| formula | symmetry | case | theory | remark | result |
|---|---|---|---|---|---|
| (0 0 1) Pt2PdCaO6 surface | Cmmm | terminated by a half-occupied layer of Pt2O2, with CaPdO4 beneath | r²SCAN | - | perpendicular relaxation of the outermost platinum atoms away from the slab's central plane -0.34 Å; perpendicular relaxation of the outermost oxygen atoms away from the slab's central plane 0.71 Å |
| β-silicon nitride | - | substitutional C on the N site next to a N vacancy | r²SCAN | - | Eb (C(N)• + V(N)• -> (C(N)–V(N))••, > 0 is attractive) 0.30 eV; Eb (C(N)′ + V(N)• -> (C(N)–V(N))×, > 0 is attractive) 1.18 eV; Eb (C(N)′ + V(N)× -> (C(N)–V(N))′, > 0 is attractive) 0.54 eV; Eb (C(N)′ + V(N)′ -> (C(N)–V(N))′′, > 0 is attractive) -0.19 eV; Eb (C(N)′ + V(N)′′ -> (C(N)–V(N))′′′, > 0 is attractive) -0.75 eV |
| Al2SiO5 | Pnnm | substitutional Mg on the Al site, site 4e, (x, y, z) = (0, 0, 0.24), μ limit with the lowest defect E_form | r2SCAN with HSE06 band edges | further charges may be stable | midgap formation energy -0.04 eV |
| PbAs2O6 | P-31m | substitutional Si on the As site | r2SCAN with HSE06 band edges | further charges may be stable | number of singly occupied orbitals in the 0 charge state 1; number of singly occupied orbitals in the -1 charge state 0.00 |
| (0 0 1) Au2NiF8 surface | P2_1/c | F-terminated, with F and Au beneath, from the bulk band edges | r2SCAN+U | - | E_vac − E_CBM 7.67 eV |
| Zr6SrO2F22 | P6_3mc | F-on-O antisite defect, 2b position, (x, y, z) = (1/3, 2/3, 0.35), growth chemical potentials giving the defect its lowest E_form | r2SCAN with HSE06 band edges | further charges may be stable; The perfect crystal gains by a distortion that a defect or a carrier set off in another calculation, so it is probably unstable at 0 K, and these numbers are for the undistorted form | formation energy in the +1 charge state with the Fermi level at the valence band maximum -5.64 eV |
| Ba4AgAuO6 | Cmcm | Ag vacancy | DD-RSH-CAM | further charges may be stable | trap level Et − Ev (-1/0) 1.27 eV; trap depth Ec − Et (-1/0) 2.67 eV |
| La3Ir0.25Nb0.75O7 | Cmcm | random alloy | r²SCAN | - | mean separation between nearest-neighbor iridium and oxygen atoms 1.98 Å; mean separation between nearest-neighbor niobium and oxygen atoms 2.00 Å |
| SnHgAg2Te3S | Cm | substitutional F on the Te site, 2a (0.64, 0, 0.19) | DD-RSH-CAM | - | trap level Et − Ev (0/+1) 0.64 eV; trap depth Ec − Et (0/+1) 0.00 eV |
| HfGe2O6 | C2/c | O vacancy, Wyckoff site 8f, x = 0.13, y = 0.49, z = 0.95 | HSE06 | further charges may be stable | trap level Et − Ev (0/+2) 2.99 eV; trap depth Ec − Et (0/+2) 2.98 eV; trap level Et − Ev (-2/0) 5.06 eV; trap depth Ec − Et (-2/0) 0.90 eV |
| m-zirconia | - | substitutional Si on the Zr site next to a Zr vacancy | PBE0 | the host may rearrange around Si_Zr–v_Zr(0); the host may rearrange around v_Zr(0); v_Zr can rearrange into a lower defect | Eb (Si(Zr)× + V(Zr)× -> (Si(Zr)–V(Zr))×, > 0 is attractive) 0.87 eV |
| zinc-blende ZnSe | F-43m | In on Zn's site next to Li on Zn's site | HSE06 | - | Eb (In(Zn)• + Li(Zn)′ -> (In(Zn)–Li(Zn))×, > 0 is attractive) 0.41 eV |
| (2 1 0) B1 potassium hydride surface | - | terminated by a half-occupied layer of KH, with KH beneath | r²SCAN | - | perpendicular relaxation of the outermost potassium atoms away from the slab's central plane -0.01 Å; perpendicular relaxation of the outermost hydrogen atoms away from the slab's central plane -0.04 Å |
| LiMg2InSe4 | Pmn21 | interstitial H, in the growth that favours it most | r2SCAN+rVV10 with HSE06 band edges | - | formation energy in the +1 charge state with the Fermi level at the valence band maximum -0.04 eV; formation energy in the -1 charge state with the Fermi level at the valence band maximum 3.96 eV |
| (1 0 1) Rh2SrF11 surface | I4/mcm | F-terminated, with F and F beneath, from the bulk band edges | HSE06 | - | E_vac − E_CBM 8.23 eV |
| potassium tetrabromopalladate(II) | P4/mmm | (1 1 0)-oriented surface, terminated by a half-occupied layer of K, with Br beneath | r2SCAN+rVV10 | - | surface energy per unit area 0.33 J m⁻² |